Simulation summary

crystal & space group & case & method & result \\
\hline
Sc$_2$Pd$_5$Sn intermetallic & Pbam & 119Sn Mössbauer spectroscopy & r²SCAN & Sn IS vs. CaSnO$_3$ or SnO$_2$ 1.49 mm/s; tin quadrupole splitting Δ -0.70 mm/s; main component V$_{zz}$ of the EFG tensor at Sn 7.89 ×10²¹ V/m²; asymmetry parameter of the electric field gradient at Sn 0.70 \\
Rb2K3TeO6 & C2/m & - & r²SCAN & Te 5s partial density of states at the Fermi level per eV per Te atom 0.00; Te 5p partial density of states at the Fermi level per eV per Te atom 0.001; O 2p partial density of states at the Fermi level per eV per O atom 1.56 \\
cesium indium actinium bromide (Cs$_2$InAcBr$_6$) & P2$_1$/c & - & r²SCAN+rVV10 & average volume of cesium atoms by Bader partitioning 40.3 Å^3; average volume of indium atoms by Bader partitioning 30.9 Å^3; average volume of actinium atoms by Bader partitioning 25.4 Å^3; average volume of bromine atoms by Bader partitioning 44.9 Å^3 \\
Ca4AsBr5 & C2/m, No. 12 & - & r²SCAN+rVV10 & shortest Ca–As bond length 2.87 angstrom; shortest Ca–Br bond length 2.88 angstrom \\